Computed values

formula, system, theory, remark, result
amorphous ternary oxide containing gallium and zinc in a mole ratio of 2 to 1, "O atom (bonded to 2 Ga and 1 Zn; 3.63 Å from the defect) at interstitial H (charge -1; as H on metal; nearest metals Ga at 1.6 Å, Ga at 2.7 Å, Zn at 3.0 Å, Zn at 3.0 Å and Ga at 3.1 Å)", r2SCAN meta-GGA, such values missed their lab check; a learned potential made the glass; usually not the lowest form at this charge, quadrupole coupling C_Q of ¹⁷O 4.38 MHz; field-gradient asymmetry η 0.18
amorphous ternary oxide containing gallium and zinc in a mole ratio of 5 to 1, "O atom (bonded to 2 Ga and 1 Zn; 2.84 Å from the defect) at an O vacancy (charge 0; the missing O was bonded to 3 Ga; nearest metals Ga at 1.5 Å, Ga at 1.6 Å, Ga at 2.3 Å, Ga at 3.4 Å and Ga at 3.4 Å)", HSE06 on r2SCAN geometries, such values missed their lab check; a learned potential made the glass, quadrupole coupling C_Q of ¹⁷O 5.24 MHz
"In-Ga-Zn oxide (amorphous, 2:1:1 metal atomic ratio)", "O atom (bonded to 3 In and 1 Zn; 3.10 Å from the defect) at an O vacancy with one H 2.2 Å away (charge -1; as H on metal; the missing O was bonded to 1 In and 2 Ga; the metals nearest to the vacant site are Ga at 1.0 Å, Ga at 1.8 Å, In at 2.7 Å, In at 3.0 Å and Zn at 3.4 Å)", HSE06 on r2SCAN geometries, "such values missed their lab check; a learned potential made the glass; metals trap two of the electrons, and in HSE06 such forms are almost never as stable as charge +1", quadrupole coupling C_Q of ¹⁷O 1.38 MHz
amorphous ternary oxide containing indium and zinc in a mole ratio of 1 to 2, "O atom (bonded to 2 In and 2 Zn; 2.52 Å from the defect) at an O vacancy (charge +2; the missing O was bonded to 2 In and 2 Zn; nearest metals In at 2.2 Å, Zn at 2.2 Å, In at 2.3 Å, Zn at 2.8 Å and Zn at 3.4 Å)", LAK on r2SCAN geometries, such values missed their lab check; a learned potential made the glass, quadrupole coupling C_Q of ¹⁷O -2.49 MHz
"In-Ga-Zn oxide (amorphous, 2:1:2 metal atomic ratio)", "O atom (bonded to 2 In, 1 Ga and 1 Zn; 3.80 Å from the defect) at an O vacancy with one H 2.9 Å away (charge -1; as H on metal; the missing O was bonded to 2 Ga and 1 Zn; the metals nearest to the vacant site are In at 2.1 Å, In at 2.1 Å, Zn at 2.2 Å, Zn at 3.3 Å and Ga at 3.4 Å)", HSE06 on r2SCAN geometries, "such values missed their lab check; a learned potential made the glass; it may ionize in a larger cell; metals trap two of the electrons, and in HSE06 such forms are almost never as stable as charge +1; includes a lasting rearrangement of the glass", quadrupole coupling C_Q of ¹⁷O -1.16 MHz
amorphous ternary oxide containing indium and gallium in a mole ratio of 3 to 1, "O atom (bonded to 1 In and 2 Ga; 2.75 Å from the defect) at interstitial H (charge -1; as H on metal; nearest metals In at 1.8 Å, In at 2.3 Å, Ga at 2.4 Å, Ga at 2.6 Å and Ga at 2.9 Å)", r2SCAN meta-GGA, such values missed their lab check; a learned potential made the glass; it may ionize in a larger cell; usually not the lowest form at this charge, quadrupole coupling C_Q of ¹⁷O 4.95 MHz; field-gradient asymmetry η 0.66
"In-Ga-Zn oxide (amorphous, 1:3:2 metal atomic ratio)", "O atom (bonded to 1 In and 2 Ga at 1.85 to 2.17 Å), defect-free, quenched sample 6", r2SCAN meta-GGA, such values missed their lab check; a learned potential made the glass, quadrupole coupling C_Q of ¹⁷O 4.89 MHz; field-gradient asymmetry η 0.88
amorphous ternary oxide containing indium and zinc in a mole ratio of 1 to 3, "O atom (bonded to 1 In and 3 Zn; 3.97 Å from the defect) at interstitial H (charge -1; as a hydroxyl; nearest metals Zn at 2.5 Å, In at 2.5 Å, Zn at 2.6 Å, In at 2.7 Å and Zn at 2.7 Å)", HSE06 on r2SCAN geometries, "such values missed their lab check; a learned potential made the glass; it may ionize in a larger cell; metals trap two of the electrons, and in HSE06 such forms are almost never as stable as charge +1", quadrupole coupling C_Q of ¹⁷O -2.65 MHz
amorphous ternary oxide containing gallium and zinc in a mole ratio of 1 to 5, "O atom (bonded to 4 Zn at 1.93 to 2.08 Å), defect-free, quenched sample 7", HSE06 on r2SCAN geometries, such values missed their lab check; a learned potential made the glass, quadrupole coupling C_Q of ¹⁷O 4.10 MHz
"In-Ga-Zn oxide (amorphous, 3:2:1 metal atomic ratio)", "O atom (bonded to 2 In and 2 Ga; 2.74 Å from the defect) at an O vacancy with two H 2.1 and 4.1 Å away (charge +2; as one H on metal and a hydroxyl; the missing O was bonded to 1 In and 2 Ga; the metals nearest to the vacant site are Ga at 2.4 Å, In at 2.5 Å, Ga at 2.6 Å, In at 3.2 Å and In at 3.3 Å)", r2SCAN meta-GGA, such values missed their lab check; a learned potential made the glass, quadrupole coupling C_Q of ¹⁷O -2.95 MHz; field-gradient asymmetry η 0.19
"In-Ga-Zn oxide (amorphous, 2:3:1 metal atomic ratio)", "O atom (bonded to 1 Ga and 2 Zn; 2.96 Å from the defect) at an O vacancy (charge 0; the missing O was bonded to 2 In and 1 Ga; nearest metals Ga at 1.5 Å, In at 1.7 Å, In at 2.5 Å, Ga at 2.8 Å and Zn at 3.1 Å)", LAK on r2SCAN geometries, such values missed their lab check; a learned potential made the glass, quadrupole coupling C_Q of ¹⁷O 5.26 MHz
"In-Ga-Zn oxide (amorphous, 1:3:6 metal atomic ratio)", "O atom (bonded to 4 Zn; 2.64 Å from the defect) at interstitial H (charge -1; as H on metal; nearest metals Zn at 1.7 Å, Ga at 1.7 Å, Zn at 2.5 Å, Zn at 2.9 Å and Zn at 3.1 Å)", HSE06 on r2SCAN geometries, such values missed their lab check; a learned potential made the glass; usually not the lowest form at this charge, quadrupole coupling C_Q of ¹⁷O 1.32 MHz
"In-Ga-Zn oxide (amorphous, 3:1:1 metal atomic ratio)", "O atom (bonded to 2 In and 2 Ga; 3.50 Å from the defect) at an O vacancy (charge +2; the missing O was bonded to 2 In and 2 Zn; nearest metals In at 2.0 Å, In at 2.2 Å, Zn at 2.6 Å, Zn at 2.9 Å and Zn at 3.1 Å)", r2SCAN meta-GGA, "such values missed their lab check; a learned potential made the glass; includes a lasting rearrangement of the glass; the sign means little, as η is near 1", quadrupole coupling C_Q of ¹⁷O 1.81 MHz; field-gradient asymmetry η 0.91
glassy Ga2O3, "O atom (bonded to 3 Ga at 1.88 to 1.90 Å), defect-free, quenched sample 6", r2SCAN meta-GGA, such values missed their lab check; a learned potential made the glass, quadrupole coupling C_Q of ¹⁷O 4.60 MHz; field-gradient asymmetry η 0.22
amorphous ternary oxide containing gallium and zinc in a mole ratio of 1 to 1, "O atom (bonded to 3 Ga and 1 Zn; 2.51 Å from the defect) at an O vacancy (charge 0; the missing O was bonded to 1 Ga and 3 Zn; nearest metals Zn at 1.6 Å, Zn at 1.6 Å, Zn at 1.9 Å, Ga at 2.2 Å and Ga at 3.2 Å)", HSE06 on r2SCAN geometries, such values missed their lab check; a learned potential made the glass, quadrupole coupling C_Q of ¹⁷O 3.12 MHz
"In-Ga-Zn oxide (amorphous, 1:4:1 metal atomic ratio)", "O atom (bonded to 2 Ga and 1 Zn; 3.32 Å from the defect) at an O vacancy (charge 0; the missing O was bonded to 2 Ga and 1 Zn; nearest metals Ga at 1.5 Å, Ga at 1.6 Å, Zn at 2.7 Å, Ga at 3.0 Å and Ga at 3.5 Å)", r2SCAN meta-GGA, such values missed their lab check; a learned potential made the glass, quadrupole coupling C_Q of ¹⁷O 3.05 MHz; field-gradient asymmetry η 0.34